CoSi on BeTe(001) / r2SCAN / interface energy 2.04 J/m²
junction between β-Al0.25Ga1.75O3 and β-AlGaO3, pseudomorphic on β-Ga2O3(010) / a dielectric-dependent hybrid + spin-orbit coupling / electron barrier from the first layer into the second 0.825 eV / calculated first layer's gap 5.24 eV / calculated second layer's gap 6.12 eV
SrS(100) (Fm-3m) grown on SrCN2(01-12) (R-3m) / r2SCAN+rVV10 / work of separation 0.531 J/m² / shortest distance across 2.68 Å / interface dipole 0.318 eV
Fm-3m NaF(100) on P63/mmc WS2(0001), fit 2 / r2SCAN+rVV10 / work of separation 0.254 J/m² / shortest distance across 3.01 Å / interface dipole -0.448 eV
a-Hf2P2O9/GaN heterojunction / r2SCAN with hybrid band edges (remark: a learned potential made the glass) / hole barrier 1.75 eV
Cu2Mg11S12 (P-3m1) / r2SCAN / volume 17 Å³/atom
CuI(110) (F-43m) on a PbTiO3(100) (P4mm) substrate / r2SCAN+rVV10 with HSE06 band edges / valence offset (film less substrate) 1.52 eV / conduction offset (film less substrate) 1.22 eV
AuSn4(010) (Ccce) contact on BN(0001) (P6_3/mmc), coincidence cell 2 / r2SCAN+rVV10 with HSE06 band edges (remark: this method failed a lab check: a barrier's change between two metals on one substrate) / electron barrier 2.68 eV / hole barrier 2.83 eV
P63/mmc InGaO3(0001) on P63/mmc InSe(0001) / r2SCAN+rVV10 with HSE06 band edges / valence offset (film less substrate) -1.30 eV / conduction offset (film less substrate) 0.872 eV
junction between PbTiO3 and NaSbO3, pseudomorphic on Ca0.5Pb0.5Zr0.5Ge0.5O3(001) / a dielectric-dependent hybrid + spin-orbit coupling / hole barrier from the first layer into the second 1.82 eV / calculated first layer's gap 2.46 eV / calculated second layer's gap 3.12 eV
junction between β-Al0.25In0.5Ga1.25O3 and β-Al0.75In0.25GaO3, pseudomorphic on β-Al1.25In0.5Ga0.25O3(−201) / a dielectric-dependent hybrid + spin-orbit coupling / electron barrier from the first layer into the second 0.520 eV / calculated first layer's gap 4.66 eV / calculated second layer's gap 5.44 eV
ZnS0.75Te0.25/ZnS0.3125Se0.6875 on ZnS0.5625Se0.4375(001) / HSE06 + spin-orbit coupling / electron barrier from the first layer into the second -0.0873 eV / hole barrier from the first layer into the second 0.346 eV / calculated first layer's gap 2.30 eV / calculated second layer's gap 2.56 eV